Simulation summary

Sr2FeO3F (I4mm) was studied in vdW-DF2, where its largest spin moment on one atom equals 3.446 μB.
A thin (11-20)-oriented layer of InAl2NAs2 (ca. 8 Å thick, in the ordered crystal's own setting) was studied in HISS (remark: doubtful: the k-points may have missed a band edge, or a crossing of bands), where its ionization energy equals 6.03 eV.
Ta3Ti3In2 (I4mm) was studied in HSE06, where its volume equals 18.4 Å³/atom.
Within HSE06, a neutral Mg vacancy defect (Vac_Mg) (site 2 of 2) in ordered Mg0.5Zn0.5Se (Cm, monoclinic) (+0.8% biaxial strain in the (10-10) plane (cubic {211}), 32-atom supercell, referenced to the pure elements) (remark: doubtful: it includes the strain energy of another functional's geometry) is found to have a defect formation energy of 5.94 eV.